COD overlayer on Rh(100), 1.82 nm² cell, cod: 1,5-cyclooctadiene
functional: optB88-vdW//rev-vdW-DF2
remark: not checked against measurements
average adsorption energy per adsorbate at a coverage of 0.6 nm⁻² (negative if bound): -2.31 eV
average adsorption energy per adsorbate at a coverage of 1.1 nm⁻² (negative if bound): -2.28 eV
average adsorption energy per adsorbate at a coverage of 1.7 nm⁻² (negative if bound): -2.11 eV
average adsorption energy per adsorbate at a coverage of 2.2 nm⁻² (negative if bound): -1.99 eV
average adsorption energy per adsorbate at a coverage of 2.8 nm⁻² (negative if bound): -1.88 eV
average adsorption energy per adsorbate at a coverage of 3.9 nm⁻² (negative if bound): -1.38 eV

C (space group Fd-3m, No. 227), substitutional silicon impurity adjacent to a substitutional nitrogen impurity (Si_C–N_C), charge 0, spin 1/2, about Cs symmetry, nucleus: C with 4 C at 1.53 to 1.55 Å, 2.35 Å from the atom with the most spin
functional: HSE06 hybrid DFT
principal ¹³C hyperfine coupling constant of smallest magnitude: 23.9 MHz
principal ¹³C hyperfine coupling constant of intermediate magnitude: 24.4 MHz
largest-magnitude principal value of the ¹³C hyperfine tensor: 31.1 MHz
core-polarization contribution to the ¹³C isotropic hyperfine coupling constant: -1.57 MHz

zinc-blende GaAs (space group F-43m), F on As's site, charge 0, C2v symmetry
functional: RPBE at r2SCAN's lattice
mean bond length d_F–Ga from the defect F to its 2 nearest Ga atoms (64-atom host supercell, 1×1×1 k-mesh): 2.080 Å

pristine tantalum (110) substrate, N atom (bonded to 2 C and Hf) of intact adsorbed HfCp(NMe2)3, coverage 0.81 per nm²
functional: r2SCAN on r2SCAN+rVV10 geometries
remark: partly dissociated, with a bond stretched by over 18%; the hole is probably overscreened in this small cell; a charge-transfer final state, so the main line may lie higher
N Bader charge (core-hole state, incl. hole charge): -1.19 e
Bader electrons gained by the adsorbate upon core-hole creation (overestimates the charge transfer): 0.82